r2SCAN on r2SCAN+rVV10 geometries gives a C atom (bonded to 2 H, O and C; one of 4 alike) of intact adsorbed Hf(OEt)4 on α-cristobalite SiO2(101) slab with single (Q3) silanols at a coverage of 4.9 nm⁻² (adsorbed at an areal density of 0.61/nm²) (remark: at best metastable, as a reacted form is lower) a ground-state Bader charge of C of 0.49 e, a Bader charge of C with the core hole (hole charge included) of -0.57 e, a change in adsorbate Bader electron population from the ground state to the core-hole state (overestimates electron transfer) of 0.06 and a spread of the C 1s initial-state shifts across like atoms (highest minus lowest) of 0.09 eV.

r2SCAN on r2SCAN+rVV10 geometries predicts that a C atom (in C3H7Cl2Si; bonded to 2 H, C and Si) of the adsorbed product of the step O-H* + Si(nPr)Cl3 → O-Si(nPr)Cl2* + HCl on OH-terminated m-HfO2(-111) (terminal OH: 2.3 nm⁻², bridging OH: 2.3 nm⁻²) (adsorbed at an areal density of 0.76/nm²) (remark: the product may have lower forms) has a ground-state Bader charge of C of -0.64 e, a Bader charge of C with the core hole (hole charge included) of -1.35 e and a change in adsorbate Bader electron population from the ground state to the core-hole state (overestimates electron transfer) of 0.16.

r2SCAN on r2SCAN+rVV10 geometries gives a C atom (bonded to 3 H and Al, and to Ru of the surface) of intact adsorbed AlMe3 on Ru(0001)-(2×2) with 0.25 ML of O in hcp sites (adsorbed at an areal density of 0.99/nm²) (remark: partly dissociated, with a bond stretched by over 18%; at best metastable, as a reacted form is lower) a ground-state Bader charge of C of -0.54 e, a Bader charge of C with the core hole (hole charge included) of -1.31 e and a change in adsorbate Bader electron population from the ground state to the core-hole state (overestimates electron transfer) of 0.58.

DFT (r2SCAN) predicts that the C–vacancy complex (C_O–Va_O) in α-aluminum(III) oxide in R-3c, no. 167 (charge 0, atom: C with 4 Al at 1.87 to 1.99 Å, part of the defect) has a ground-state Bader charge of C of -2.81 e.